DFT results

[r2SCAN, Reuss's bound at 300 K] AcAlO₃ (actinium aluminum oxide) (Pm3̄m): bulk modulus in the Reuss approximation at T = 300 K from the r2SCAN meta-GGA = 193.8 GPa
[r2SCAN, Reuss's bound at 300 K] Hf₃AlB₈ (hafnium aluminum boride) (P6/mmm): bulk modulus in the Reuss approximation at T = 300 K from the r2SCAN meta-GGA = 222.9 GPa
[r2SCAN, Reuss's bound at 300 K] Heusler ScCu₂Al: bulk modulus in the Reuss approximation at T = 300 K from the r2SCAN meta-GGA = 112.1 GPa
[r2SCAN, Reuss's bound at 300 K] Cu2InBSe4 (I-4): bulk modulus in the Reuss approximation at T = 300 K from the r2SCAN meta-GGA = 71.5 GPa
[r2SCAN, Reuss's bound at 300 K] Zr6AlC4 (Cmcm): bulk modulus in the Reuss approximation at T = 300 K from the r2SCAN meta-GGA = 164.5 GPa
[r2SCAN, Reuss's bound at 300 K] HgZnSeS (R3m): bulk modulus in the Reuss approximation at T = 300 K from the r2SCAN meta-GGA = 59.8 GPa
[r2SCAN, Reuss's bound at 300 K] TaMoN (tantalum molybdenum nitride) (P4/nmm): bulk modulus in the Reuss approximation at T = 300 K from the r2SCAN meta-GGA = 312.4 GPa
[r2SCAN, Reuss's bound at 300 K] CaNdAl₃O₇ (calcium neodymium aluminum oxide) (Cmm2): bulk modulus in the Reuss approximation at T = 300 K from the r2SCAN meta-GGA = 115.9 GPa